r²SCAN run on AuLaSi₃ in No. 107 finished: n(La 5d) per atom summed over filled states = 2.2, barycentre of the filled part of the La 5d band referenced to the Fermi energy = -3.75 eV, n(La 4f) per atom summed over filled states = 0.2, barycentre of the filled part of the La 4f band referenced to the Fermi energy = -2.06 eV, n(Au 5d) per atom summed over filled states = 9.4, barycentre of the filled part of the Au 5d band referenced to the Fermi energy = -6.47 eV
r²SCAN run on LiTl2ScF6 in Fm-3m finished: n(F 2p) per atom summed over filled states = 5.6, centre of gravity of the occupied F 2p states with respect to the top of the valence band = -2.80 eV
r²SCAN run on Mg₃₀O₃₂SnZn in No. 123 finished: n(O 2p) per atom summed over filled states = 5.5, centre of gravity of the occupied O 2p states with respect to the top of the valence band = -5.12 eV
r2SCAN+rVV10 run on C₅H₉N₂NaO₆ in No. 2 finished: n(H 1s) per atom summed over filled states = 0.5, centre of gravity of the occupied H 1s states with respect to the top of the valence band = -6.37 eV
r2SCAN+rVV10 run on Y4Te3Se2S2 in C2/m finished: n(Y 4d) per atom summed over filled states = 1.8, n(Te 5s) per atom summed over filled states = 1.8, centre of gravity of the occupied Te 5s states with respect to the top of the valence band = -10.27 eV, n(Te 5p) per atom summed over filled states = 4.4, centre of gravity of the occupied Te 5p states with respect to the top of the valence band = -1.87 eV, n(Se 4p) per atom summed over filled states = 4.7
r²SCAN run on AuHf₄Sb in No. 12 finished: n(Hf 5d) per atom summed over filled states = 3.1, barycentre of the filled part of the Hf 5d band referenced to the Fermi energy = -1.93 eV, n(Au 5d) per atom summed over filled states = 9.5, barycentre of the filled part of the Au 5d band referenced to the Fermi energy = -5.20 eV, n(Sb 5s) per atom summed over filled states = 1.5, barycentre of the filled part of the Sb 5s band referenced to the Fermi energy = -10.48 eV
r²SCAN run on Y8P3NSe3 in R-3m finished: n(Se 4p) per atom summed over filled states = 4.6, barycentre of the filled part of the Se 4p band referenced to the Fermi energy = -4.72 eV
r²SCAN run on Ga₄Ir₅Ta in No. 123 finished: n(Ta 5d) per atom summed over filled states = 3.9, barycentre of the filled part of the Ta 5d band referenced to the Fermi energy = -3.03 eV, n(Ir 5d) per atom summed over filled states = 8.1, barycentre of the filled part of the Ir 5d band referenced to the Fermi energy = -3.53 eV, n(Ga 4s) per atom summed over filled states = 1.0, barycentre of the filled part of the Ga 4s band referenced to the Fermi energy = -8.66 eV
r2SCAN+rVV10 run on C₁₁H₁₁NO₂ in No. 4 finished: n(C 2p) per atom summed over filled states = 2.7, centre of gravity of the occupied C 2p states with respect to the top of the valence band = -4.56 eV, n(H 1s) per atom summed over filled states = 0.7, centre of gravity of the occupied H 1s states with respect to the top of the valence band = -5.32 eV, n(O 2p) per atom summed over filled states = 4.6, centre of gravity of the occupied O 2p states with respect to the top of the valence band = -3.52 eV
r2SCAN+rVV10 run on I₆InLaNa₂ in No. 146 finished: n(La 5d) per atom summed over filled states = 1.7, n(La 4f) per atom summed over filled states = 0.2, centre of gravity of the occupied La 4f states with respect to the top of the valence band = -1.50 eV, n(In 5s) per atom summed over filled states = 1.9, centre of gravity of the occupied In 5s states with respect to the top of the valence band = -2.56 eV, n(In 5p) per atom summed over filled states = 1.0
r2SCAN+rVV10 run on C₁₀H₇ClN₄O₇ in No. 2 finished: n(N 2p) per atom summed over filled states = 2.7, centre of gravity of the occupied N 2p states with respect to the top of the valence band = -5.65 eV, n(Cl 3p) per atom summed over filled states = 5.0, centre of gravity of the occupied Cl 3p states with respect to the top of the valence band = -2.96 eV
r2SCAN+U run on O₁₁P₃V₂ in No. 2 finished: n(V 3d) per atom summed over filled states = 3.0, centre of gravity of the occupied V 3d states with respect to the top of the valence band = -3.45 eV, n(P 3p) per atom summed over filled states = 1.0, centre of gravity of the occupied P 3p states with respect to the top of the valence band = -7.09 eV, n(O 2p) per atom summed over filled states = 5.0, centre of gravity of the occupied O 2p states with respect to the top of the valence band = -4.81 eV